Computed values

PBEsol run on Sc3LuC2F4 (Cm) finished: compression modulus = 59 GPa
r2SCAN-L run on Ru4Zn2GaGe (P4/mmm), neutral Ru-on-Ge antisite, 32-atom cell, from the pure elements (remark: doubtful: it includes the strain energy of another functional's geometry) finished: defect formation energy = 1.63 eV